Q: What does DFT (r2SCAN) give for Pd2Be9Zn (space group P-4m2)?
A: The D_calc is 5.34 g/cm3, the formation energy with respect to competing phases is 3 meV/atom, the cohesive energy is 3.97 eV/atom and the electronic density of states at the Fermi level N(E_F) is 0.16 per eV per atom.

Q: What does DFT (r2SCAN) give for Cu3Ge (space group Pm-3m)?
A: The magnetic moment per atom is 0.00 μ_B/atom.

Task: estimate the r2SCAN+rVV10 result for CsAg4Cd5 (space group P4/nmm).
Answer: D_calc 7.43 g/cm3, formation energy with respect to competing phases 52 meV/atom, cohesive energy 2.03 eV/atom and electronic density of states at the Fermi level N(E_F) 0.38 per eV per atom

Q: What does r2SCAN+U give for Ca8Mo7O28(BO3) (space group P1) (remark: the magnetic order is undecided)?
A: The maximum magnetic moment on an individual atom is 0.42 Bohr magnetons, the saturation magnetization is 0.02 T and the energy change from FM to the most stable non-FM ordering is 0.0 meV per magnetic atom.

Q: What does r2SCAN+rVV10 give for KHf2As3 (space group P-3m1)?
A: The magnetic moment per atom is 0.00 μ_B/atom.

Q: What does DFT (PBEsol) give for Ba2La3AsSe2S2 (space group I4/mmm)?
A: The computed energy band gap is 0.00 eV.

Q: What does hybrid DFT (HSE06) give for MgGeV2O8 (space group P-4)?
A: The formation energy from the elements is -2.32 eV/atom.

Q: What does DFT (r2SCAN) give for Sc3Nb6C8 (space group P-31m)?
A: The average volume per atom is 12.3 Å3/atom.

Task: estimate the hybrid DFT (HSE06) result for BiReO5 (space group P-1).
Answer: computed E_g^dir 3.61 eV

Q: What does hybrid DFT (HSE06) give for BaInI3 (space group P6_3/m)?
A: The computed E_g^dir is 1.43 eV.

Task: estimate the DFT (r2SCAN) result for CaB2O4-I.
Answer: average surface energy γ_avg of the Wulff particle 0.66 J/m², area fraction of the dominant facet family in the Wulff shape 37 %, flatness of the equilibrium crystal habit 1.72, elongation ratio of the Wulff shape 1.13, sphericity of the Wulff shape 0.83 and formation energy of a 5-nanometer particle -2.848 eV/atom

Task: estimate the DFT (r2SCAN) result for the (10-17) facet of Sc2ON (space group R-3m).
Answer: E_vac − E_F 2.62 eV